CuAsSe (P-3m1) by optB86b-vdW -> calculated energy gap 0.00 eV
MgTl2Se4 (R-3m) by rVV10 -> formation enthalpy -0.44 eV per atom
ZrScRh10 (C2/m), under uniaxial strain of -1.5% in the [100] direction by PBEsol (remark: without LO-TO splitting) -> top zone-centre optical mode 257 cm-1
ScIrGa5 (P4/mmm) by BLYP -> cell volume per atom 18.8 Å^3/atom
Pd2Ag2Zn (I4/mmm) by HSE06 (remark: without LO-TO splitting) -> top zone-centre optical mode 208 cm-1
SrYPt2Zn2 (P-3m1) by PBEsol -> VRH shear modulus G 22.54 GPa, E_Hill 61.48 GPa, single-crystal elastic constant C11 127.5 GPa, single-crystal elastic constant C12 88.77 GPa, single-crystal elastic constant C13 54.55 GPa, single-crystal elastic constant C33 75.96 GPa
ordered Hf0.25Zr0.75Cl2 (R3m) by DD-PBE0 -> calculated minimum direct band gap 1.490 eV
2H-NbS2, under +2.25% shear between [1-100] and [0001] by r2SCAN+D3(BJ) -> ⟨dNN⟩ 2.469 angstrom, d_min(S–first shell) 2.469 angstrom, longest center-to-vertex distance in the S coordination polyhedron 2.475 angstrom
BaAuCuZn (R3m) by PBEsol (remark: without LO-TO splitting) -> top zone-centre optical mode 190 cm-1
Ag2HgGeS2Te2 (C2) by HSE06 -> calculated energy gap 0.76 eV
Ga6AlN7 (I-4m2) by PBEsol -> single-crystal elastic constant C13 148.9 GPa, single-crystal elastic constant C33 270.7 GPa, single-crystal elastic constant C44 154.5 GPa, VRH Poisson's ratio 0.263, calculated Vickers hardness (empirical relation) 16.20 GPa, longitudinal sound velocity vl (polycrystalline) 7.624 km/s
ordered MgSb1.5As0.5 (C2) by SCAN -> formation enthalpy -0.24 eV per atom